Computed values

NbHf<sub>3</sub>O<sub>8</sub> in P-4m2, biaxial ε<sub>∥</sub> = -0.75%, (001) plane | DFT (PBEsol) | strain-induced change in total energy: 2.452 meV atom⁻¹ | mean in-plane stress (negative in compression): -4.728 GPa
ZrPbO<sub>3</sub> in P2<sub>1</sub>/m, [010] axis strained uniaxially by +1.2% | DFT (PBEsol) | strain-induced change in total energy: 0.766 meV atom⁻¹ | uniaxial stress (tension positive): 1.677 GPa
Hf<sub>2</sub>PbBaO<sub>6</sub> in Pmm2, strained +4.5% in shear between [001] and [010] | MACE-MPA-0 (machine-learned potential) | strain-induced change in total energy: 6.987 meV atom⁻¹ | shear stress: 3.356 GPa
VGe<sub>2</sub> in P6<sub>2</sub>22, biaxial ε<sub>∥</sub> = +2%, (0001) plane | DFT (r2SCAN) | strain-induced change in total energy: 10.21 meV atom⁻¹ | mean in-plane stress (negative in compression): 5.715 GPa
full-Heusler GaMnCo<sub>2</sub>, +3.6% biaxial (001) strain at constant perpendicular cell length | PET-OMat-S (machine-learned potential) | strain-induced change in total energy: 33.70 meV atom⁻¹ | mean in-plane stress (negative in compression): 11.66 GPa
SnBi<sub>2</sub>SrO<sub>6</sub> in R3, biaxial ε<sub>∥</sub> = -0.8%, (10-10) plane | DFT (r2SCAN) | strain-induced change in total energy: -2.828 meV atom⁻¹ | mean in-plane stress (negative in compression): 1.089 GPa
CH3Cl3Sn in Pnma, +1.2% shear strain between [001] and [010] | r2SCAN+D3(BJ) | strain-induced change in total energy: 0.030 meV atom⁻¹ | shear stress: 0.055 GPa
hcp Ni, strained +2.25% in shear between [0001] and [1-100] | EAM (force field) | strain-induced change in total energy: 0.838 meV atom⁻¹ | shear stress: 1.085 GPa